Computed values

1. Ag3BO3 (R-3c): HSE06@PBE calculated lowest direct band-gap energy E_dir 2.143 eV
2. GaAlP2 (R3m), using the GaAlAs2 cell parameters: SevenNet-0 (machine-learned potential) bulk modulus B 41 GPa
3. rhombohedral RbGeI3 (R3m), +3% biaxial strain in the (10-10) plane: PET-MAD-S 1.6 (machine-learned potential) strain energy 3.705 meV atom⁻¹, average in-plane stress (tensile positive) 0.428 GPa
4. NaZnF3 (Pnma), +3% biaxial strain in the (001) plane: DFT-PBE calculated bandgap 3.77 eV